At the DFT-r2SCAN level, monoclinic Pt2Cu intermetallic [#12] shows an area-weighted mean surface energy from the Wulff construction of 1.786 J/m², a Wulff shape flatness of 1.01, an elongation of the equilibrium crystal habit of 1.01, an equilibrium crystal shape (ECS) sphericity Ψ of 0.92 and an E_f of a 5 nm nanoparticle of 0.064 eV atom⁻¹.
At the r2SCANh level, Cu2InBS4 [I-4] shows a calculated smallest valence-to-conduction band separation at the same k-point of 2.35 eV, a density ρ of 4.53 g/cc and a formation energy ΔEcp relative to the most competing phases of 26 meV per atom.
At the DFT-r2SCAN level, Sc5SeS5 [C2/m] shows a density ρ of 3.57 g/cc, a formation energy ΔEcp relative to the most competing phases of 42 meV per atom, an atomization energy per atom of 5.53 eV atom⁻¹ and a DOS(EF) of 0.37 per eV per atom.
At the DFT-HSE06 level, triclinic lanthanum scandium aluminum oxide (La8Sc7AlO24) [#2] shows a magnetization M of 0.00 μ_B/atom.